{"compound": "wurtzite AlN", "space_group": "P63mc", "system": "Ti on Al's site next to Zr on Al's site, charge -1, spin 1/2, about Cs symmetry, nucleus: Zr with 5 N at 2.09 to 2.59 Å, part of the defect and with the most spin", "method": "HSE", "remark": "not checked against measurements; the ground state is unsure", "quadrupole coupling eQVzz/h of ⁹¹Zr [MHz]": 34.2, "field-gradient asymmetry η": 0.54}
{"compound": "monoclinic ZrO2", "space_group": "P21/c", "system": "Sr on Zr's site next to Ta on Zr's site, charge -2, spin 1/2, about C1 symmetry, nucleus: Zr with 7 O at 2.06 to 2.27 Å, 3.42 Å from the atom with the most spin", "method": "PBEsol on HSE06 geometries", "remark": "not checked against measurements", "quadrupole coupling eQVzz/h of ⁹¹Zr [MHz]": -22.4}
{"compound": "ordered Hf0.5Zr0.5O2", "space_group": "Pc", "system": "Ga_Hf–N_O, polar orthorhombic phase, Hf and Zr in alternate (001) planes, charge +3, spin 1/2, on the O site with 1 Hf and 2 Zr at a mean 2.11 Å, about C1 symmetry, nucleus: Zr with 7 O at 2.03 to 2.36 Å, 3.31 Å from the atom with the most spin", "method": "PBEsol on HSE06 geometries", "quadrupole coupling eQVzz/h of ⁹¹Zr [MHz]": -50.5, "net spin on the atom (in its Voronoi cell) [electrons]": 0.014}